1. wurtzite AlN (space group P63mc), Ge on Al's site next to a vacancy of N, net spin 0 μB at charge 0 and 1 μB at charge -1, in a metastable form at charge 0: HSE06 (remark: one charge is never the lowest (negative U); such values missed their lab check) relaxation energy in charge state 0, from the equilibrium geometry of charge state -1 0.78 eV, Huang–Rhys factor on the q = 0 potential energy surface, starting from the q = -1 structure 15, ħΩ (charge 0, 0/-1 configuration coordinate) 45 meV, relaxation energy in charge state -1, from the equilibrium geometry of charge state 0 0.77 eV, Huang–Rhys factor on the q = -1 potential energy surface, starting from the q = 0 structure 14, ħΩ (charge -1, 0/-1 configuration coordinate) 47 meV
2. amorphous-phase In2O3, O atom (bonded to 3 In; to 4 In without the defect; 3.63 Å from the defect) at interstitial H (charge +1; as a hydroxyl; nearest metals In at 2.4 Å, In at 2.7 Å, In at 2.7 Å, In at 2.8 Å and In at 2.8 Å): HSE06 on r²SCAN geometries (remark: such values missed their lab check; a learned potential made the glass) oxygen-17 quadrupolar coupling C_Q 3.70 MHz
3. ordered Hf0.5Zr0.5O2 (space group Pc), complex formed by a Mg dopant on a Hf site and a Sr dopant on a Hf site, polar orthorhombic phase, Hf and Zr in alternate (001) planes, charge -1, spin 1/2, about C1 symmetry, nucleus: O with 1 O at 1.33 Å, 1 Mg at 2.13 Å and 1 Zr at 2.27 Å, with the most spin: r²SCAN on HSE06 geometries (remark: this charge is never the stable one) ¹⁷O quadrupolar coupling constant CQ -15.2 MHz, net spin within the atom's Voronoi cell 0.410 electrons
4. loss of H⁺ from the neutral complex [SnCl2(H2O)] to give [SnCl2(OH)]⁻ in water: ωB97M-V/SMD//B3LYP-D4 with 12 explicit outer waters plus a DLPNO-CCSD(T) correction found without them (remark: the same calculation in ωB97M-V/SMD missed its lab check; the method's mean absolute error on like measurements is 1.9 log units) −log₁₀ Ka (T = 25 °C) 4.0
5. H-passivated Si(111) surface with one H per top-layer Si, ordered monolayer of the alkene C9H10 (Si-H* + R-CH=CH2 → Si-CH2CH2R*, R = benzyl): optB88-vdW on rev-vdW-DF2 geometries (remark: not checked against measurements; a small difference, which magnifies errors) energy change per molecule added on taking the packing density from 3.13 to 3.91 per nm² (negative if energy is released) -2.1 eV, energy change per molecule added on taking the packing density from 3.91 to 5.21 per nm² (negative if energy is released) -0.3 eV
6. (2×2) N-adatom reconstruction of InN(0001) (otherwise H-covered), reaction SiH3* + H* → SiH4(g) (recombinative desorption) at an adatom and the nearest rest atom (N-SiH3 and In-H), surface supercell of 1.30 nm²: r²SCAN+rVV10 (remark: the reference surface relaxed to a lower form) transition-state interatomic distance of the Si–H bond made in the reaction 1.50 Å, d(N–Si) at the TS (bond cleaved) 2.76 Å, d(In–H) at the TS (bond cleaved) 2.87 Å, lower limit of the transition-state imaginary frequency 44 cm^-1
7. (001)-oriented SrNbO3/P4mm-PbTiO3/SrNbO3 heterostructure with NbO2-terminated electrodes under short-circuit boundary conditions, 17 cation planes thick, ending in PbO, cubic perovskite SrNbO3 strained to fit the film, started as one domain, polarity named as it started, planes counted from the interface that the polarization points away from: r²SCAN+rVV10 (remark: not checked against measurements; the film split into two opposed domains, so its polarization and field are only means; the relaxation didn't fully converge) g(EF) for cation layer 1 0.0074 per eV per cation, g(EF) for cation layer 2 0.61 per eV per cation, g(EF) for cation layer 3 0.0071 per eV per cation, g(EF) for cation layer 4 0.62 per eV per cation, g(EF) for cation layer 5 0.0076 per eV per cation, g(EF) for cation layer 6 0.72 per eV per cation
8. the reaction HCHO* → CH2* + O* on Mo(110) precovered with 2.3 (EtCp) per nm², 1.75 nm² cell: r²SCAN+rVV10//rev-vdW-DF2 (remark: the same calculation in rev-vdW-DF2 missed its lab check on clean surfaces' barriers; any barrier to entering the layer is left out) TS energy vs. gas-phase reactant -2.13 eV
9. SiI3CH3* on Si/Ti-terminated Ti5Si3(0001): r²SCAN+rVV10//rev-vdW-DF2 (remark: the same calculation in rev-vdW-DF2 missed its lab check; run without spin, with rev-vdW-DF2's change with spin added; the program warned about an electronic state; some starts fell apart, so it may be short-lived) chemisorption or physisorption energy (negative if bound) -1.80 eV, formation energy relative to CH4(g), SiH4(g), HI(g) and H2(g) -3.83 eV
10. the gas-phase ligand exchange GaF3 + SiH2I2 → GaF2I + SiH2FI: ωB97X-D3(BJ) Ga-I distance (new bond, first product) 2.41 Å, MBO of the newly formed Ga–I bond in product 1 1.22, Hirshfeld partial charge on the Ga atom of the first product 0.63 e, r(Si–F) for the bond formed in the second product 1.60 Å, MBO(Si–F) for the new bond in the second product 1.11, charge on the silicon centre in the second product by Hirshfeld partitioning 0.39 e
11. a shorted capacitor of wurtzite Al0.67Sc0.33N (0001) between Pt(111) electrodes, 8 cation planes thick, ordered alloy with zigzag chains of the rarer cation, fcc Pt strained to fit the film, single domain, with In in place of all the outermost cations at its top interface, polarized away from the top interface, at the interface that the polarization points toward: r²SCAN+rVV10 (remark: not checked against measurements; an interface reacted) density of atomic contacts across the interface between film-side Al and electrode-side Pt 10.9 per nm², min. contact length (film Al to electrode Pt) 2.52 Å, interatomic distance averaged over Al(film)···Pt(electrode) contacts 2.69 Å, density of atomic contacts across the interface between film-side Sc and electrode-side Pt 14.5 per nm², min. contact length (film Sc to electrode Pt) 2.69 Å, interatomic distance averaged over Sc(film)···Pt(electrode) contacts 3.15 Å
12. a-In–Ga–Zn–O with cation ratio In:Ga:Zn = 1:4:1, O atom (bonded to 1 In and 2 Ga at 1.81 to 2.10 Å), defect-free, melt-quenched sample 3: r²SCAN (remark: such values missed their lab check; a learned potential made the glass; the sign means little, as η is near 1) oxygen-17 quadrupolar coupling C_Q 3.43 MHz, asymmetry parameter of the nuclear quadrupole interaction 1
13. pristine (110) surface of rutile SnO2, ordered monolayer of the sulfonic acid C6H6O3S (R-SO3H → RSO3* + H*, R = phenyl, H* on a surface anion), 4.66 × 10¹⁴ molecules/cm², 2 per cell: rev-vdW-DF2 (remark: this kind of calculation missed its lab check; sensitive to the slab's thickness; such tilts were far too large; not every molecule is bonded to the surface) mean θ_tilt (tail axis to surface normal) 10.5 °
14. layered hexagonal (held flat) GaN with Zn on 16.7% of the cation sites and Hf on 16.7% of the cation sites, clamped to the wurtzite phase's (0001) plane at 0% biaxial strain, one quasi-random Ga32Zn8Hf8N48 cell: HSE06 on r²SCAN+rVV10 geometries (remark: this method missed its lab check) computed bandgap energy (counting any defect levels) 2.56 eV
15. (101)-oriented α-cristobalite SiO2 with 4.9 single surface silanol groups per square nanometer, etch step (*O)3Si(NH2) + HCl(g) → (*O)2SiCl(NH2) + *OH (HCl breaking the Si-O back bond), in-plane cell area of 1.63 nm²: RPBE//r²SCAN+rVV10 (remark: not checked against measurements; a proton is already shared or passed in the adsorbed state) initial-state adsorption energy Ead (negative for binding) -0.48 eV
16. pristine (110) surface of rutile TiO2, ordered monolayer of the thiol C6H6S (R-SH → RS* + H*, R = phenyl, H* on a surface anion), 2.61 × 10¹⁴ molecules/cm², 1 per cell: rev-vdW-DF2 (remark: not checked against measurements; sensitive to the slab's thickness) energy change per molecule on reaction of the gas with the uncoated surface (negative if energy is released) -1.12 eV, ΔE_rxn per unit area (vs uncoated surface + gas, negative if exothermic) -2.9 eV/nm²
17. the gas-phase silylation ReCl5 + SiHCl3 → Re(SiCl3)Cl4 + HCl: r²SCAN-D4//ωB97X-D3(BJ) (remark: not checked against measurements; strong spin-orbit coupling is left out) enthalpic barrier at 298 K from infinitely separated reactants along the triplet reaction path 108.8 kJ mol⁻¹
18. the aqueous cleavage of the Si-C bond of Si(OH)F2-CH2SiH3 (a cluster model of SiC or SiCO) by two HF, 3 further explicit waters, etchant at 1 mol/L, its parts already together, an alternative to the lowest path found, associative path: LC-ωPBE-D3(BJ)/SMD//B3LYP-D4 (remark: this method missed its lab check) effective activation Gibbs energy at 25 °C (maximum rise above the lowest preceding minimum, reactants included) 148.2 kJ mol⁻¹
19. vitreous TiSi2O6, one H2O molecule, lowest-energy interstitial site of one cell, centre 2.32 Å from the nearest pristine host atom, shortest contact with the host H···O 1.58 Å, static configuration: r²SCAN+rVV10 (remark: a learned potential made the glass) highest harmonic normal-mode frequency of the gas species with the glass network fixed 3500 cm^-1, 2nd highest harmonic frequency from the guest-only partial Hessian 3290 cm^-1, ω_harm of the guest (3rd highest mode, fixed host) 1610 cm^-1, guest harm. vib. freq. (4th highest, glass fixed) 770 cm^-1, guest harm. vib. freq. (5th highest, glass fixed) 730 cm^-1, guest harm. vib. freq. (6th highest, glass fixed) 600 cm^-1
20. Ti-O bond breaking by HF(aq) in TiO2 modeled as a Ti(OH)3-OTi(OH)3 cluster, 2 additional explicit water molecules, 1 M etchant, pathway in which the metal first binds the incoming group: ωB97M-V/C-PCM//B3LYP-D4 (remark: this method missed its lab check; the metal has fewer neighbors than in many solids, so may react far more easily than its film; the metal may hold too few waters; ωB97M-V's barriers on metals are below measured ones; forms with a further bridge, which can be much lower, were left out) effective activation Gibbs energy at 25 °C (maximum rise above the lowest preceding minimum, reactants included) 61.8 kJ mol⁻¹, log10 of the Eyring rate constant per bond (s⁻¹) at 25 °C and 1 M etchant 2.0
21. cubic boron arsenide (space group F-43m), uniaxial deformation normal to the (111) planes, Poisson effect suppressed: PBEsol (remark: not checked against measurements) uniaxial-strain ideal strength σ_ideal at the first Cauchy stress maximum 28.8 GPa, engineering strain corresponding to the ideal tensile strength 15 %
22. pristine InAs(110) surface, reaction H2O → OH* + H* (dissociative adsorption), surface supercell of 1.57 nm²: transition-state theory on RPBE//r²SCAN+rVV10 (remark: r2SCAN+rVV10 missed its lab check on barriers) log10 of the surface reaction rate constant in s⁻¹, starting from the adsorbed state, at 300 °C 1.3, log10 of the surface reaction rate constant in s⁻¹, starting from the adsorbed state, at 400 °C 3.1
23. monoclinic ZrO2 (space group P21/c), Ge on Zr's site next to Sc on Zr's site, charge 0, spin 1/2, about C1 symmetry, nucleus: Zr with 7 O at 2.08 to 2.22 Å, 3.17 Å from the atom with the most spin: r²SCAN on HSE06 geometries (remark: a lower, rearranged state exists) ⁹¹Zr nuclear quadrupole coupling constant (NQCC) -24.9 MHz, net spin within the atom's Voronoi cell -0.005 electrons
24. the aqueous cleavage of the Si-N bond of Si(OH)3-NH2 (a cluster model of silicon nitride) by HF, 2 further explicit waters, etchant at 1 mol/L, associative path: ωB97M-V/SMD//B3LYP-D4 (remark: this method missed its lab check; the change with temperature is unreliable; ωB97M-V's Si-N barriers are far below those from measured etch rates) effective activation Gibbs energy at 80 °C (maximum rise above the lowest preceding minimum, reactants included) 29.5 kJ mol⁻¹, log10 of the Eyring rate constant per bond (s⁻¹) at 80 °C and 1 M etchant 8.5